## first transition state in the aqueous cleavage of the Ge-O bond of Ge(OH)3-OSiH3 (a cluster model of SiGe's oxide) by OH⁻, 1 further explicit water, etchant at 1 mol/L, associative path; at this point: Ge-O forms and 2 H transfers
B3LYP-D4/C-PCM results
Ge–O distance to the leaving group: 1.809 angstrom
modulus of the imaginary frequency ωi: 144 cm^-1
d(Ge–O) of the forming bond: 2.412 angstrom
angle θ between the incipient bond and the bond to the leaving group (LG): 175 °